* SrCaSn2S4 [P2/m]: PET-OMat-S (machine-learned potential) Debye temperature from elastic constants 308.9 K
* Ba4ZrSnO8 [Cmmm]: PET-OMat-S (machine-learned potential) Debye temperature from elastic constants 371.4 K
* TaPd2Al [P4/mmm, tetragonal]: PBEsol Debye temperature from elastic constants 350.7 K
* SrZnO2 [P3121]: HSE06 Debye temperature from elastic constants 352.2 K
* Sr2HfS4 [I4/mmm, tetragonal]: PBEsol Debye temperature from elastic constants 300.4 K
* Ga3NP2 [Imm2, orthorhombic]: PET-OMAD-S (machine-learned potential) Debye temperature from elastic constants 452.4 K
* RbTaSe2 [P-6m2, hexagonal]: PBEsol Debye temperature from elastic constants 260.4 K
* Ti6N [Cmmm]: HSE06 Debye temperature from elastic constants 612.9 K
* Sc2PSe [P4/mmm, tetragonal]: PBEsol Debye temperature from elastic constants 473.3 K
* Ba3SrO8 [Immm, orthorhombic]: MACE-MPA-0+D3(BJ) (machine-learned potential) Debye temperature from elastic constants 323.6 K
* Hg2Zn4S5Se [R3m, rhombohedral]: PBEsol Debye temperature from elastic constants 249.8 K
* Ni2CuIn [P4/mmm]: PBEsol Debye temperature from elastic constants 386.8 K
* In5PSb4 [R3m]: PBEsol Debye temperature from elastic constants 204.1 K
* RuPtAl2 [P4/mmm, tetragonal]: optB88-vdW Debye temperature from elastic constants 435.4 K
* Pt4InSn7 [P-43m, cubic]: PBEsol Debye temperature from elastic constants 215.0 K
* WCuAl2 [P4/mmm, tetragonal]: PBEsol Debye temperature from elastic constants 397.8 K